Simulation summary

Al1 B1 P1 Sb1 (P-4m2, tetragonal) was studied in r2SCAN, where its density of states within about 0.4 eV of the Fermi level equals 0.116 states/eV per atom. Cu3 Mn2 Zr1 (P4/mmm, tetragonal) was studied in PBEsol, where its density of states within about 0.4 eV of the Fermi level equals 0.952 states/eV per atom and its largest spin moment on one atom equals 3.334 μB.